an isolated pair of neutral Al and In atoms, lowest electronic state found, spin-unrestricted by scalar-relativistic r2SCAN -> ⟨S**2⟩ at r = 1.1 Å 2.01, ⟨S**2⟩ at r = 1.2 Å 2.01, ⟨S**2⟩ at r = 1.3 Å 2.02, ⟨S**2⟩ at r = 1.4 Å 2.02, ⟨S**2⟩ at r = 1.5 Å 2.02, ⟨S**2⟩ at r = 1.6 Å 2.03
isolated neutral Zn–Re diatomic system, lowest-energy spin-unrestricted solution found by scalar-relativistic r2SCAN -> ⟨S**2⟩ at r = 0.8 Å 0.76, ⟨S**2⟩ at r = 0.9 Å 0.76, ⟨S**2⟩ at r = 1 Å 0.76, ⟨S**2⟩ at r = 1.1 Å 0.77, ⟨S**2⟩ at r = 1.2 Å 0.78, ⟨S**2⟩ at r = 1.3 Å 0.78
K–K pair (neutral atoms, isolated), lowest-energy spin-unrestricted solution found by scalar-relativistic r2SCAN -> ⟨S**2⟩ at r = 3 Å 0.00, ⟨S**2⟩ at r = 3.25 Å 0.00
isolated neutral He–Rb diatomic system, lowest-energy spin-unrestricted solution found by scalar-relativistic r2SCAN -> ⟨S**2⟩ at r = 2.2 Å 0.75, ⟨S**2⟩ at r = 2.4 Å 0.75, ⟨S**2⟩ at r = 2.6 Å 0.75, ⟨S**2⟩ at r = 2.8 Å 0.75, ⟨S**2⟩ at r = 3 Å 0.75, ⟨S**2⟩ at r = 3.25 Å 0.75
isolated neutral Br–I diatomic system, lowest-energy spin-unrestricted solution found by scalar-relativistic r2SCAN -> ⟨S**2⟩ at r = 0.7 Å 0.00, ⟨S**2⟩ at r = 0.8 Å 0.00, ⟨S**2⟩ at r = 0.9 Å 0.00, ⟨S**2⟩ at r = 1 Å 0.00, ⟨S**2⟩ at r = 1.1 Å 0.00, ⟨S**2⟩ at r = 1.2 Å 0.00
isolated neutral Sc–La diatomic system, lowest-energy spin-unrestricted solution found by scalar-relativistic r2SCAN -> ⟨S**2⟩ at r = 0.3 Å 0.39, ⟨S**2⟩ at r = 0.35 Å 2.01, ⟨S**2⟩ at r = 0.4 Å 2.01, ⟨S**2⟩ at r = 0.45 Å 6.01, ⟨S**2⟩ at r = 0.5 Å 2.07, ⟨S**2⟩ at r = 0.6 Å 2.00
isolated neutral He–Sc diatomic system, lowest-energy spin-unrestricted solution found by scalar-relativistic r2SCAN -> ⟨S**2⟩ at r = 2 Å 1.29, ⟨S**2⟩ at r = 2.2 Å 1.29, ⟨S**2⟩ at r = 2.4 Å 1.27, ⟨S**2⟩ at r = 2.6 Å 1.26, ⟨S**2⟩ at r = 2.8 Å 1.24, ⟨S**2⟩ at r = 3 Å 1.23
isolated neutral Cl–Kr diatomic system, lowest-energy spin-unrestricted solution found by scalar-relativistic r2SCAN -> ⟨S**2⟩ at r = 0.2 Å 0.75, ⟨S**2⟩ at r = 0.25 Å 0.75, ⟨S**2⟩ at r = 0.3 Å 0.75, ⟨S**2⟩ at r = 0.35 Å 0.75, ⟨S**2⟩ at r = 0.4 Å 0.75, ⟨S**2⟩ at r = 0.45 Å 0.76
isolated neutral O–Kr diatomic system, lowest-energy spin-unrestricted solution found by scalar-relativistic r2SCAN -> ⟨S**2⟩ at r = 2.8 Å 2.01
isolated neutral V–I diatomic system, lowest-energy spin-unrestricted solution found by scalar-relativistic r2SCAN -> ⟨S**2⟩ at r = 2.2 Å 6.03
isolated neutral Ge–In diatomic system, lowest-energy spin-unrestricted solution found by scalar-relativistic r2SCAN -> ⟨S**2⟩ at r = 0.3 Å 0.75, ⟨S**2⟩ at r = 0.35 Å 1.75, ⟨S**2⟩ at r = 0.4 Å 0.75, ⟨S**2⟩ at r = 0.5 Å 0.75, ⟨S**2⟩ at r = 0.6 Å 0.76, ⟨S**2⟩ at r = 0.7 Å 0.75
Kr–Kr pair (neutral atoms, isolated), lowest-energy spin-unrestricted solution found by scalar-relativistic r2SCAN -> ⟨S**2⟩ at r = 0.7 Å 2.00, ⟨S**2⟩ at r = 0.8 Å 2.00, ⟨S**2⟩ at r = 0.9 Å 2.00, ⟨S**2⟩ at r = 1 Å 2.00, ⟨S**2⟩ at r = 1.1 Å 2.00, ⟨S**2⟩ at r = 1.2 Å 2.00
isolated neutral Sn–Ir diatomic system, lowest-energy spin-unrestricted solution found by scalar-relativistic r2SCAN -> ⟨S**2⟩ at r = 0.4 Å 0.76, ⟨S**2⟩ at r = 0.45 Å 1.12, ⟨S**2⟩ at r = 0.5 Å 1.76, ⟨S**2⟩ at r = 0.6 Å 0.75, ⟨S**2⟩ at r = 0.7 Å 0.76, ⟨S**2⟩ at r = 0.8 Å 0.76
an isolated pair of neutral Mn and Te atoms, lowest electronic state found, spin-unrestricted by scalar-relativistic r2SCAN -> ⟨S**2⟩ at r = 0.3 Å 0.75, ⟨S**2⟩ at r = 0.35 Å 1.76, ⟨S**2⟩ at r = 0.4 Å 3.76, ⟨S**2⟩ at r = 0.45 Å 3.77, ⟨S**2⟩ at r = 0.5 Å 3.76, ⟨S**2⟩ at r = 0.6 Å 3.76
an isolated pair of neutral Ir and Pb atoms, lowest electronic state found, spin-unrestricted by scalar-relativistic r2SCAN -> ⟨S**2⟩ at r = 1.6 Å 0.76, ⟨S**2⟩ at r = 1.8 Å 0.76, ⟨S**2⟩ at r = 2 Å 0.77, ⟨S**2⟩ at r = 2.2 Å 0.80, ⟨S**2⟩ at r = 2.4 Å 0.90
isolated neutral Be–Y diatomic system, lowest-energy spin-unrestricted solution found by scalar-relativistic r2SCAN -> ⟨S**2⟩ at r = 0.8 Å 0.76, ⟨S**2⟩ at r = 0.9 Å 0.76, ⟨S**2⟩ at r = 1 Å 0.77, ⟨S**2⟩ at r = 1.1 Å 0.77, ⟨S**2⟩ at r = 1.2 Å 0.78, ⟨S**2⟩ at r = 1.3 Å 0.80
isolated neutral Li–C diatomic system, lowest-energy spin-unrestricted solution found by scalar-relativistic r2SCAN -> ⟨S**2⟩ at r = 0.05 Å 0.75, ⟨S**2⟩ at r = 0.07 Å 0.75, ⟨S**2⟩ at r = 0.1 Å 0.75, ⟨S**2⟩ at r = 0.125 Å 0.75, ⟨S**2⟩ at r = 0.15 Å 0.75, ⟨S**2⟩ at r = 0.2 Å 0.75
an isolated pair of neutral Cl and Ti atoms, lowest electronic state found, spin-unrestricted by scalar-relativistic r2SCAN -> ⟨S**2⟩ at r = 1.8 Å 3.76, ⟨S**2⟩ at r = 2 Å 3.76
an isolated pair of neutral V and Cr atoms, lowest electronic state found, spin-unrestricted by scalar-relativistic r2SCAN -> ⟨S**2⟩ at r = 0.2 Å 1.33, ⟨S**2⟩ at r = 0.25 Å 0.76, ⟨S**2⟩ at r = 0.3 Å 0.77, ⟨S**2⟩ at r = 0.35 Å 3.75, ⟨S**2⟩ at r = 0.4 Å 3.75, ⟨S**2⟩ at r = 0.45 Å 3.75
isolated neutral K–Rh diatomic system, lowest-energy spin-unrestricted solution found by scalar-relativistic r2SCAN -> ⟨S**2⟩ at r = 0.25 Å 2.01, ⟨S**2⟩ at r = 0.3 Å 2.01, ⟨S**2⟩ at r = 0.35 Å 6.01, ⟨S**2⟩ at r = 0.4 Å 2.01, ⟨S**2⟩ at r = 0.45 Å 0.00, ⟨S**2⟩ at r = 0.5 Å 0.00
isolated neutral Ar–Xe diatomic system, lowest-energy spin-unrestricted solution found by scalar-relativistic r2SCAN -> ⟨S**2⟩ at r = 0.6 Å 2.01, ⟨S**2⟩ at r = 0.7 Å 2.01, ⟨S**2⟩ at r = 0.8 Å 2.01, ⟨S**2⟩ at r = 0.9 Å 2.00, ⟨S**2⟩ at r = 1 Å 2.00, ⟨S**2⟩ at r = 1.1 Å 2.01
isolated neutral Zr–In diatomic system, lowest-energy spin-unrestricted solution found by scalar-relativistic r2SCAN -> ⟨S**2⟩ at r = 0.7 Å 3.77, ⟨S**2⟩ at r = 0.8 Å 3.77, ⟨S**2⟩ at r = 0.9 Å 3.77, ⟨S**2⟩ at r = 1 Å 3.77, ⟨S**2⟩ at r = 1.1 Å 3.77, ⟨S**2⟩ at r = 1.2 Å 8.76
isolated neutral Mg–Si diatomic system, lowest-energy spin-unrestricted solution found by scalar-relativistic r2SCAN -> ⟨S**2⟩ at r = 1.4 Å 2.01, ⟨S**2⟩ at r = 1.5 Å 2.01, ⟨S**2⟩ at r = 1.6 Å 2.14, ⟨S**2⟩ at r = 1.8 Å 2.17, ⟨S**2⟩ at r = 2 Å 2.20, ⟨S**2⟩ at r = 2.2 Å 2.23
isolated neutral Cr–Ba diatomic system, lowest-energy spin-unrestricted solution found by scalar-relativistic r2SCAN -> ⟨S**2⟩ at r = 0.7 Å 0.00, ⟨S**2⟩ at r = 0.8 Å 0.20, ⟨S**2⟩ at r = 0.9 Å 0.00, ⟨S**2⟩ at r = 1 Å 0.00, ⟨S**2⟩ at r = 1.1 Å 0.00, ⟨S**2⟩ at r = 1.2 Å 2.01
isolated neutral Be–Cs diatomic system, lowest-energy spin-unrestricted solution found by scalar-relativistic r2SCAN -> ⟨S**2⟩ at r = 0.4 Å 3.75, ⟨S**2⟩ at r = 0.45 Å 3.75, ⟨S**2⟩ at r = 0.5 Å 3.75, ⟨S**2⟩ at r = 0.6 Å 3.76, ⟨S**2⟩ at r = 0.7 Å 3.76, ⟨S**2⟩ at r = 0.8 Å 3.76
isolated neutral Na–Co diatomic system, lowest-energy spin-unrestricted solution found by scalar-relativistic r2SCAN -> ⟨S**2⟩ at r = 1 Å 0.00, ⟨S**2⟩ at r = 1.1 Å 0.00, ⟨S**2⟩ at r = 1.2 Å 0.00, ⟨S**2⟩ at r = 1.3 Å 2.03, ⟨S**2⟩ at r = 1.4 Å 2.04, ⟨S**2⟩ at r = 1.5 Å 2.05
an isolated pair of neutral Be and Zn atoms, lowest electronic state found, spin-unrestricted by scalar-relativistic r2SCAN -> ⟨S**2⟩ at r = 1.4 Å 2.02, ⟨S**2⟩ at r = 1.5 Å 2.02, ⟨S**2⟩ at r = 1.6 Å 2.02, ⟨S**2⟩ at r = 1.8 Å 0.34, ⟨S**2⟩ at r = 2 Å 0.30, ⟨S**2⟩ at r = 2.2 Å 0.21
isolated neutral Be–Sb diatomic system, lowest-energy spin-unrestricted solution found by scalar-relativistic r2SCAN -> ⟨S**2⟩ at r = 1.5 Å 0.76, ⟨S**2⟩ at r = 1.6 Å 0.76, ⟨S**2⟩ at r = 1.8 Å 0.76, ⟨S**2⟩ at r = 2 Å 0.77, ⟨S**2⟩ at r = 2.2 Å 3.76
isolated neutral Tc–In diatomic system, lowest-energy spin-unrestricted solution found by scalar-relativistic r2SCAN -> ⟨S**2⟩ at r = 2.4 Å 6.34
an isolated pair of neutral Ar and I atoms, lowest electronic state found, spin-unrestricted by scalar-relativistic r2SCAN -> ⟨S**2⟩ at r = 0.25 Å 1.52, ⟨S**2⟩ at r = 0.3 Å 3.75, ⟨S**2⟩ at r = 0.35 Å 3.75, ⟨S**2⟩ at r = 0.4 Å 0.76, ⟨S**2⟩ at r = 0.45 Å 0.76, ⟨S**2⟩ at r = 0.5 Å 3.76
isolated neutral Se–Sr diatomic system, lowest-energy spin-unrestricted solution found by scalar-relativistic r2SCAN -> ⟨S**2⟩ at r = 1.3 Å 2.00, ⟨S**2⟩ at r = 1.4 Å 0.05, ⟨S**2⟩ at r = 1.5 Å 2.00, ⟨S**2⟩ at r = 1.6 Å 2.00, ⟨S**2⟩ at r = 1.8 Å 0.00, ⟨S**2⟩ at r = 2 Å 0.00
an isolated pair of neutral Sc and Mn atoms, lowest electronic state found, spin-unrestricted by scalar-relativistic r2SCAN -> ⟨S**2⟩ at r = 0.2 Å 2.00, ⟨S**2⟩ at r = 0.25 Å 2.01, ⟨S**2⟩ at r = 0.3 Å 2.01, ⟨S**2⟩ at r = 0.35 Å 2.01, ⟨S**2⟩ at r = 0.4 Å 2.01, ⟨S**2⟩ at r = 0.45 Å 2.01